Simulation summary

tetragonal YAuZnGa2 (I-4m2, No. 119) by r2SCAN -> occupation n_4s per Ga atom 1.2, occupied Ga 4s band center relative to the Fermi level -7.13 eV, occupation n_4p per Ga atom 2.8, occupied Ga 4p band center relative to the Fermi level -3.14 eV
triclinic Hf2ON2 (P1, No. 1) by r2SCAN -> occupation n_5d per Hf atom 1.9, barycentre of the filled part of the Hf 5d band referenced to the valence band edge Ev -3.42 eV, occupation n_2p per O atom 5.0, barycentre of the filled part of the O 2p band referenced to the valence band edge Ev -4.24 eV, occupation n_2p per N atom 4.2, barycentre of the filled part of the N 2p band referenced to the valence band edge Ev -2.25 eV
orthorhombic Ti5Ir6Cu (Immm, No. 71) by r2SCAN -> occupation n_3d per Ti atom 2.8, occupied Ti 3d band center relative to the Fermi level -3.20 eV, occupation n_5d per Ir atom 8.0, occupied Ir 5d band center relative to the Fermi level -3.66 eV, occupation n_3d per Cu atom 9.7, occupied Cu 3d band center relative to the Fermi level -3.04 eV
orthorhombic Y5CoIn2 (Pbam, No. 55) by r2SCAN -> occupation n_4d per Y atom 2.0, occupied Y 4d band center relative to the Fermi level -1.43 eV, occupation n_3d per Co atom 7.8, occupied Co 3d band center relative to the Fermi level -2.02 eV, occupation n_5s per In atom 1.2, occupied In 5s band center relative to the Fermi level -5.68 eV
Pd5Ga2Al (Pbam) by r2SCAN -> occupation n_3p per Al atom 2.1, occupied Al 3p band center relative to the Fermi level -4.15 eV
cubic PrFe4P12 (Im-3, No. 204) by r2SCAN -> occupation n_5d per Pr atom 2.4, occupied Pr 5d band center relative to the Fermi level -4.32 eV, occupation n_3d per Fe atom 7.1, occupied Fe 3d band center relative to the Fermi level -1.37 eV, occupation n_3p per P atom 3.4, occupied P 3p band center relative to the Fermi level -3.91 eV
Hf2ZrNiPd3As4 (Pm) by r2SCAN -> occupation n_4d per Pd atom 9.2, occupied Pd 4d band center relative to the Fermi level -3.79 eV, occupation n_4s per As atom 1.5, occupied As 4s band center relative to the Fermi level -12.16 eV, occupation n_4p per As atom 3.7, occupied As 4p band center relative to the Fermi level -4.26 eV
tetragonal potassium tetrafluorozincate (I4/mmm, No. 139) by r2SCAN -> occupation n_3p per K atom 6.0, barycentre of the filled part of the K 3p band referenced to the valence band edge Ev -10.94 eV, occupation n_3d per Zn atom 10, barycentre of the filled part of the Zn 3d band referenced to the valence band edge Ev -3.20 eV, occupation n_2p per F atom 5.8, barycentre of the filled part of the F 2p band referenced to the valence band edge Ev -2.42 eV
rhombohedral Mg2NbMoO6 (R3, No. 146) by r²SCAN+U -> occupation n_4d per Nb atom 2.5, barycentre of the filled part of the Nb 4d band referenced to the valence band edge Ev -5.17 eV, occupation n_4d per Mo atom 4.1, barycentre of the filled part of the Mo 4d band referenced to the valence band edge Ev -2.58 eV, occupation n_2p per O atom 5.1, barycentre of the filled part of the O 2p band referenced to the valence band edge Ev -3.64 eV
tetragonal Cs3Pb2I5Br2 (I4/mmm, No. 139) by r²SCAN+rVV10 -> occupation n_5p per Cs atom 6.0, barycentre of the filled part of the Cs 5p band referenced to the valence band edge Ev -8.14 eV, occupation n_6s per Pb atom 2.0, barycentre of the filled part of the Pb 6s band referenced to the valence band edge Ev -7.09 eV, occupation n_6p per Pb atom 1.6, occupation n_5p per I atom 5.5
Y7Rh2Te2 (Imm2) by r2SCAN -> occupation n_5p per Te atom 4.5, occupied Te 5p band center relative to the Fermi level -4.03 eV
Sr4PtAg3 (Pmm2) by r2SCAN -> occupation n_5d per Pt atom 9.5, occupied Pt 5d band center relative to the Fermi level -2.56 eV, occupation n_4d per Ag atom 9.9, occupied Ag 4d band center relative to the Fermi level -5.09 eV
triclinic C17H15CuNO4 (P-1, No. 2) by r²SCAN+rVV10 -> occupation n_2p per C atom 2.7, barycentre of the filled part of the C 2p band referenced to the valence band edge Ev -5.25 eV, occupation n_2p per O atom 4.7, barycentre of the filled part of the O 2p band referenced to the valence band edge Ev -4.27 eV
orthorhombic Sc3Zr2In (Pmc21, No. 26) by r2SCAN -> occupation n_3d per Sc atom 1.8, occupied Sc 3d band center relative to the Fermi level -1.05 eV, occupation n_4d per Zr atom 3.2, occupied Zr 4d band center relative to the Fermi level -1.12 eV, occupation n_5s per In atom 1.2, occupied In 5s band center relative to the Fermi level -5.73 eV
tetragonal SrRhGa (P4/nmm, No. 129) by r2SCAN -> occupation n_4d per Rh atom 8.5, occupied Rh 4d band center relative to the Fermi level -2.53 eV, occupation n_4s per Ga atom 1.4, occupied Ga 4s band center relative to the Fermi level -6.55 eV, occupation n_4p per Ga atom 2.5, occupied Ga 4p band center relative to the Fermi level -2.42 eV
orthorhombic MgPd5Al2 (Pbam, No. 55) by r2SCAN -> occupation n_4d per Pd atom 9.4, occupied Pd 4d band center relative to the Fermi level -3.37 eV, occupation n_3p per Al atom 2.1, occupied Al 3p band center relative to the Fermi level -4.05 eV
monoclinic SmMoO4Cl (C2/m, No. 12) by r2SCAN -> occupation n_3p per Cl atom 5.5, barycentre of the filled part of the Cl 3p band referenced to the valence band edge Ev -0.94 eV
cubic Zr6Ni16Al7 (Fm-3m, No. 225) by r2SCAN -> occupation n_4d per Zr atom 3.1, occupied Zr 4d band center relative to the Fermi level -2.24 eV, occupation n_3d per Ni atom 8.9, occupied Ni 3d band center relative to the Fermi level -2.08 eV, occupation n_3p per Al atom 2.6, occupied Al 3p band center relative to the Fermi level -3.36 eV
hexagonal Li2ZnSi (P63/mmc, No. 194) by r2SCAN -> occupation n_3d per Zn atom 10, occupied Zn 3d band center relative to the Fermi level -7.76 eV, occupation n_3p per Si atom 4.3, occupied Si 3p band center relative to the Fermi level -2.56 eV
rhombohedral PdCr3S6 (R-3, No. 148) by r2SCAN -> occupation n_4d per Pd atom 8.7, occupied Pd 4d band center relative to the Fermi level -3.74 eV, occupation n_3d per Cr atom 4.8, occupied Cr 3d band center relative to the Fermi level -2.47 eV, occupation n_3p per S atom 4.6, occupied S 3p band center relative to the Fermi level -3.44 eV
YNiRuB2 (I-4m2) by r2SCAN -> occupation n_2p per B atom 2.5, occupied B 2p band center relative to the Fermi level -3.65 eV
tetragonal LaScMgSn2 (I-4m2, No. 119) by r2SCAN -> occupation n_5s per Sn atom 1.4, occupied Sn 5s band center relative to the Fermi level -7.73 eV, occupation n_5p per Sn atom 3.4, occupied Sn 5p band center relative to the Fermi level -2.37 eV
monoclinic HgGe4I8 (C2/m, No. 12) by r²SCAN+rVV10 -> occupation n_5d per Hg atom 10, barycentre of the filled part of the Hg 5d band referenced to the valence band edge Ev -4.81 eV, occupation n_4s per Ge atom 2.0, barycentre of the filled part of the Ge 4s band referenced to the valence band edge Ev -6.90 eV, occupation n_4p per Ge atom 1.9, occupation n_5p per I atom 5.1
TiPtZn2 (F-43m) by r2SCAN -> occupation n_3d per Ti atom 3.2, occupied Ti 3d band center relative to the Fermi level -1.91 eV, occupation n_5d per Pt atom 9.1, occupied Pt 5d band center relative to the Fermi level -3.87 eV, occupation n_3d per Zn atom 10, occupied Zn 3d band center relative to the Fermi level -7.52 eV
tetragonal Ru2CuZn9 (P4/mmm, No. 123) by r2SCAN -> occupation n_4d per Ru atom 8.1, occupied Ru 4d band center relative to the Fermi level -2.30 eV, occupation n_3d per Cu atom 9.8, occupied Cu 3d band center relative to the Fermi level -3.48 eV, occupation n_3d per Zn atom 10, occupied Zn 3d band center relative to the Fermi level -7.80 eV
orthorhombic MoFe5Pt6 (Immm, No. 71) by r2SCAN -> occupation n_4d per Mo atom 5.2, occupied Mo 4d band center relative to the Fermi level -3.38 eV, occupation n_3d per Fe atom 6.5, occupied Fe 3d band center relative to the Fermi level -3.30 eV, occupation n_5d per Pt atom 9.0, occupied Pt 5d band center relative to the Fermi level -4.05 eV
triclinic C8H13Cl2N5O4Zn (P-1, No. 2) by r²SCAN+rVV10 -> occupation n_2p per N atom 3.6, barycentre of the filled part of the N 2p band referenced to the valence band edge Ev -5.35 eV, occupation n_1s per H atom 0.6, barycentre of the filled part of the H 1s band referenced to the valence band edge Ev -6.49 eV, occupation n_3p per Cl atom 5.7, barycentre of the filled part of the Cl 3p band referenced to the valence band edge Ev -1.83 eV
MgPd8 (I4/mmm) by r2SCAN -> occupation n_4d per Pd atom 9.3, occupied Pd 4d band center relative to the Fermi level -2.50 eV
BaAu2BiSb (P4/nmm) by r²SCAN+rVV10 -> occupation n_5p per Ba atom 6.0, occupied Ba 5p band center relative to the Fermi level -13.94 eV, occupation n_5d per Au atom 9.7, occupied Au 5d band center relative to the Fermi level -4.78 eV, occupation n_6s per Bi atom 1.9, occupied Bi 6s band center relative to the Fermi level -11.07 eV
La2Pd4AuZn3 (P-4m2) by r2SCAN -> occupation n_5d per Au atom 9.7, occupied Au 5d band center relative to the Fermi level -4.64 eV, occupation n_3d per Zn atom 10, occupied Zn 3d band center relative to the Fermi level -7.32 eV
Sr2RhIrGe2 (Ibam) by r²SCAN+rVV10 -> occupation n_4d per Rh atom 8.5, occupied Rh 4d band center relative to the Fermi level -2.79 eV, occupation n_5d per Ir atom 8.2, occupied Ir 5d band center relative to the Fermi level -3.10 eV, occupation n_4s per Ge atom 1.6, occupied Ge 4s band center relative to the Fermi level -8.88 eV
hexagonal RhPd2Zn3Ga3 (P-62m, No. 189) by r2SCAN -> occupation n_4s per Ga atom 1.3, occupied Ga 4s band center relative to the Fermi level -6.82 eV, occupation n_4p per Ga atom 2.5, occupied Ga 4p band center relative to the Fermi level -3.97 eV